{"formula": "C guest atom in an interstitial hole of the asymmetric 70° (10 -6 -4 1)/(8 -6 -2 -9) grain boundary of A3 (hcp) Ru", "case": "rank 79 among 94 sites, lowest MLIP energy first, solute density 0.99 nm⁻²", "xc": "RPBE", "remark": "not checked against measurements", "energy change on moving the solute from its most stable site in bulk Ru to this site (negative if bound) [eV]": 0.08}